Calculated properties

Task: estimate the r2SCAN+rVV10 result for triclinic C7H4N2F2 [P-1].
Answer: electrons per atom (filled shells, C 2p) 2.6, band centre from the valence band top (filled shells, C 2p) -4.82 eV, electrons per atom (filled shells, H 1s) 0.7, band centre from the valence band top (filled shells, H 1s) -5.35 eV, electrons per atom (filled shells, N 2p) 3.5 and band centre from the valence band top (filled shells, N 2p) -2.79 eV

Q: What does DFT-r2SCAN give for orthorhombic Ca3Zn4Ga4 [Immm]?
A: The resistivity times mean free path along worst axis is 29.3 ×10⁻¹⁶ Ω m².